First-principles data

Calculations on TaVN (100) (P4/nmm, no. 129) (slab thickness = 6.1 Å) with GGA-PBEsol yield a surface formation energy of 3.28 J/m². Calculations on ordered Si1.5Ge0.5C (100) (C2, no. 5) (slab thickness = 5.1 Å) with PW91 (remark: doubtful) yield a work function φ of 5.02 eV.